PbTiO3 in R-3 by r2SCAN meta-GGA -> energy offset between the first and second valence bands 1.12 eV
orthorhombic BaGaO(BO3) in Pccn by r2SCAN meta-GGA -> energy offset between the first and second valence bands 0.00 eV
C28H24N8O10Zn in P-1 by r2SCAN+rVV10 -> energy offset between the first and second valence bands 0.00 eV
rhombohedral SrUO4 by r2SCAN meta-GGA -> energy offset between the first and second valence bands 0.16 eV